Simulation summary

According to r2SCAN+rVV10, monoclinic C<sub>12</sub>H<sub>21</sub>NO<sub>3</sub>S in No. 4 has an EFG V<sub>zz</sub> (N) of -9.69 ×10²¹ V/m², an EFG asymmetry (N) of 0.32, an abs(C<sub>Q</sub>) for N of 4.79 MHz, a maximum nitrogen nuclear quadrupole resonance (NQR) frequency of 3.97 MHz, an EFG V<sub>zz</sub> (S) of -20.7 ×10²¹ V/m² and an EFG asymmetry (S) of 0.41. According to DFT-r2SCAN, rhombohedral K<sub>2</sub>SrZn<sub>3</sub>F<sub>12</sub> in No. 166 has a ΔE<sub>f</sub> of -2.7 eV atom⁻¹.